When lithium osmate [No. 167] is calculated with HSE, the high-frequency relative permittivity is 9.94, the optical index n is 3.15, the linear birefringence is 0.197, the normal-incidence reflectance below the band gap is 0.269 and the electronic polarizability is 8.82 Å³ per formula unit.

We ran r²SCAN+U and HSE06 on MnAg2F6 [No. 147] and found that its high-frequency relative permittivity is 3.32, its ionic dielectric constant ε_ion is 3.62, its optical index n is 1.82, its linear birefringence is 0.017, its normal-incidence reflectance below the band gap is 0.085 and its electronic polarizability is 12.2 Å³ per formula unit.

When MgBi2O4 [No. 135] is calculated with HSE, the high-frequency relative permittivity is 4.38, the optical index n is 2.09, the linear birefringence is 0.026, the normal-incidence reflectance below the band gap is 0.125 and the electronic polarizability is 14.3 Å³ per formula unit.

We ran HSE on In2Mn3F8 [No. 12] and found that its high-frequency relative permittivity is 2.77, its optical index n is 1.66, its linear birefringence is 0.079, its normal-incidence reflectance below the band gap is 0.062 and its electronic polarizability is 20.5 Å³ per formula unit.

We ran r²SCAN on Pb2(CO3)Br2 [P4/mbm] and found that its high-frequency relative permittivity is 4.84, its optical index n is 2.20, its linear birefringence is 0.037, its normal-incidence reflectance below the band gap is 0.141, its electronic polarizability is 21.5 Å³ per formula unit and its highest polar longitudinal optical phonon frequency is 1564 1/cm.

We ran PBEsol+U on Ir(SO4)2 [C2/m] (remark: has imaginary modes) and found that its high-frequency relative permittivity is 3.52, its optical index n is 1.88, its linear birefringence is 0.988, its normal-incidence reflectance below the band gap is 0.093, its electronic polarizability is 19.4 Å³ per formula unit and its highest polar longitudinal optical phonon frequency is 1352 1/cm.

We ran HSE on MgFeF4 [Cmmm] and found that its high-frequency relative permittivity is 2.13, its optical index n is 1.46, its linear birefringence is 0.029, its normal-incidence reflectance below the band gap is 0.035 and its electronic polarizability is 4.54 Å³ per formula unit.

We ran r²SCAN+U and HSE06 on VSn2Sr3O9 [No. 12] (remark: has imaginary modes) and found that its high-frequency relative permittivity is 4.18, its optical index n is 2.04, its linear birefringence is 0.061, its normal-incidence reflectance below the band gap is 0.118, its electronic polarizability is 23.5 Å³ per formula unit and its highest polar longitudinal optical phonon frequency is 835 1/cm.

We ran r²SCAN and HSE06 on IrMgBa2O6 [No. 225] and found that its high-frequency relative permittivity is 5.18, its ionic dielectric constant ε_ion is 12.7, its optical index n is 2.28, its linear birefringence is 0.000, its normal-incidence reflectance below the band gap is 0.152 and its electronic polarizability is 18.3 Å³ per formula unit.

When WPr3O6Cl3 [No. 176] is calculated with r²SCAN, the high-frequency relative permittivity is 4.49, the ionic dielectric constant ε_ion is 11.5, the optical index n is 2.12, the linear birefringence is 0.094, the normal-incidence reflectance below the band gap is 0.129 and the electronic polarizability is 26.3 Å³ per formula unit.

When BaSb2B2O7 [No. 155] is calculated with HSE, the high-frequency relative permittivity is 3.79, the optical index n is 1.95, the linear birefringence is 0.245, the normal-incidence reflectance below the band gap is 0.103 and the electronic polarizability is 19.1 Å³ per formula unit.

When trimanganese tetroxide [No. 141] is calculated with r²SCAN+U and HSE06, the high-frequency relative permittivity is 4.70, the ionic dielectric constant ε_ion is 6.19, the optical index n is 2.17, the linear birefringence is 0.290, the normal-incidence reflectance below the band gap is 0.136 and the electronic polarizability is 10.4 Å³ per formula unit. Measurements on it find a refractive index of 2.45 (hausmannite) and a size of the birefringence of 0.31 (hausmannite, at 589 nm).

We ran HSE on RhYSr3O6 [No. 167] and found that its high-frequency relative permittivity is 4.10, its optical index n is 2.03, its linear birefringence is 0.158, its normal-incidence reflectance below the band gap is 0.115 and its electronic polarizability is 19.0 Å³ per formula unit.

When In3YS6 [No. 11] is calculated with HSE, the high-frequency relative permittivity is 7.21, the optical index n is 2.69, the linear birefringence is 0.111, the normal-incidence reflectance below the band gap is 0.209 and the electronic polarizability is 35.0 Å³ per formula unit.

When YSr2SbO6 [No. 225] is calculated with HSE, the high-frequency relative permittivity is 3.54, the optical index n is 1.88, the linear birefringence is 0.000, the normal-incidence reflectance below the band gap is 0.094 and the electronic polarizability is 15.7 Å³ per formula unit.

When YMnGaO5 [Pbam] is calculated with r²SCAN+U and HSE06, the high-frequency relative permittivity is 4.70, the ionic dielectric constant ε_ion is 8.50, the optical index n is 2.17, the linear birefringence is 0.235, the normal-incidence reflectance below the band gap is 0.136 and the electronic polarizability is 11.5 Å³ per formula unit.

We ran HSE on chromium(III) tetraphosphate [No. 14] and found that its high-frequency relative permittivity is 2.88, its optical index n is 1.70, its linear birefringence is 0.034, its normal-incidence reflectance below the band gap is 0.067 and its electronic polarizability is 20.8 Å³ per formula unit.

When CsI3 [Pnma] is calculated with r²SCAN and r²SCAN+rVV10, the high-frequency relative permittivity is 4.27, the ionic dielectric constant ε_ion is 2.89, the optical index n is 2.07, the linear birefringence is 0.550, the normal-incidence reflectance below the band gap is 0.121 and the electronic polarizability is 23.1 Å³ per formula unit.

When BaMg2(AsO4)2 [R-3] is calculated with HSE, the high-frequency relative permittivity is 2.90, the optical index n is 1.70, the linear birefringence is 0.015, the normal-incidence reflectance below the band gap is 0.068 and the electronic polarizability is 15.7 Å³ per formula unit.

We ran r²SCAN on Ba(BF4)F [Pmn21] (remark: has imaginary modes) and found that its high-frequency relative permittivity is 2.14, its ionic dielectric constant ε_ion is 4.78, its optical index n is 1.46, its linear birefringence is 0.016, its normal-incidence reflectance below the band gap is 0.035 and its electronic polarizability is 6.26 Å³ per formula unit.

When Ti2OF5 [No. 154] is calculated with r²SCAN+U and HSE06 (remark: has imaginary modes), the high-frequency relative permittivity is 4.14, the optical index n is 2.03, the linear birefringence is 0.408, the normal-incidence reflectance below the band gap is 0.116, the electronic polarizability is 13.7 Å³ per formula unit and the highest polar longitudinal optical phonon frequency is 681 1/cm.

When HfCuTlSe3 [No. 63] is calculated with HSE, the high-frequency relative permittivity is 9.38, the optical index n is 3.06, the linear birefringence is 0.372, the normal-incidence reflectance below the band gap is 0.258 and the electronic polarizability is 25.2 Å³ per formula unit.

When rock-salt CsH [Fm-3m] is calculated with HSE, the high-frequency relative permittivity is 2.89, the optical index n is 1.70, the linear birefringence is 0.000, the normal-incidence reflectance below the band gap is 0.067 and the electronic polarizability is 5.74 Å³ per formula unit. Experiment gives it a refractive index of 1.28 (at 589 nm).

When BaSr5O6 [C2/m] is calculated with r²SCAN, the high-frequency relative permittivity is 3.59, the ionic dielectric constant ε_ion is 17.4, the optical index n is 1.90, the linear birefringence is 0.001, the normal-incidence reflectance below the band gap is 0.096 and the electronic polarizability is 23.7 Å³ per formula unit.